First-principles data

low-density non-crystalline InGaZnO<sub>4</sub> (mass density 5.24 g/cm³), In atom (neighbours O at 2.01, 2.06, 2.11 and 2.17 Å; nearest metal In at 3.39 Å), defect-free, quenched sample 2
functional: r2SCAN ΔSCF
remark: not checked against measurements; a learned potential made the glass
core-electron binding energy shift ΔCEBE of In 3d from the In mean in the defect-free film: 0.14 eV

amorphous In<sub>2</sub>O<sub>3</sub> (a-In<sub>2</sub>O<sub>3</sub>), In atom (neighbours O at 2.10, 2.18, 2.22 and 2.32 Å; H at 1.78 Å; nearest metal In at 3.27 Å; 1.77 Å from the defect) at an O vacancy holding one H (charge +1; as H on metal; the missing O was bonded to 4 In; nearest metals In at 1.8 Å, In at 2.6 Å, In at 2.6 Å, In at 3.6 Å and In at 3.6 Å)
functional: LAK ΔSCF on r2SCAN geometries
remark: not checked against measurements; a learned potential made the glass; includes a lasting rearrangement of the glass; without the cell's charged background, about 0.2 eV higher per unit of positive charge
core-electron binding energy shift ΔCEBE of In 3d from the In mean in the defect-free film: 0.03 eV